| compound | space group | theory | area-normalized exfoliation energy [meV/Å²] |
|---|---|---|---|
| ZrSnSe4 | P2/m | optB86b-vdW | 22.0 |